| Formula | System | Theory | Remark | Si–Si bond length [Å] | Length of the shortest silicon–titanium bond [Å] | Maximum bond distance r_max(Si–Ti) [Å] | r(Si_surf–C_ads) [Å] |
|---|---|---|---|---|---|---|---|
| clean C54-TiSi2(001) slab | surface Si atom (bonded to 2 Si and 4 Ti, and to C of the adsorbate; 0.1 Å below the adsorbate-free surface's top heavy atom) beside intact adsorbed CF, surface coverage 0.64 nm⁻² | r2SCAN+rVV10 | the thin slab distorts; the surface is metastable, as it has a lower form; at best metastable, as a reacted form is lower | 2.47 | 2.56 | 2.82 | 1.86 |